Simulation summary

an isolated pair of neutral Cr and Sn atoms, lowest electronic state found, classical scattering by the repulsive part of the potential, by centre-of-mass energy by scalar-relativistic PBE0 (remark: not checked against measurements) -> σ_m at 100 eV 4.56 Å², σ_m at 300 eV 2.76 Å², σ_m at 1000 eV 1.44 Å², σ_m at 3000 eV 0.758 Å²
isolated neutral B–Si atom pair, CM-frame energies, classical scattering off the repulsive wall of the lowest electronic state found by scalar-relativistic r2SCAN (remark: not checked against measurements) -> σ_m at 100 eV 1.72 Å², σ_m at 300 eV 0.833 Å², σ_m at 1000 eV 0.335 Å², σ_m at 3000 eV 0.113 Å²
isolated neutral P–Ni atom pair, CM-frame energies, classical scattering off the repulsive wall of the lowest electronic state found by scalar-relativistic CCSD(T) (remark: not checked against measurements; less sure, as one determinant describes the pair poorly) -> σ_m at 100 eV 2.81 Å², σ_m at 300 eV 1.75 Å², σ_m at 1000 eV 0.894 Å², σ_m at 3000 eV 0.418 Å²
isolated neutral N–Ir atom pair, CM-frame energies, classical scattering off the repulsive wall of the lowest electronic state found by scalar-relativistic CCSD(T) (remark: not checked against measurements) -> σ_m at 100 eV 2.61 Å², σ_m at 300 eV 1.67 Å², σ_m at 1000 eV 0.882 Å², σ_m at 3000 eV 0.422 Å²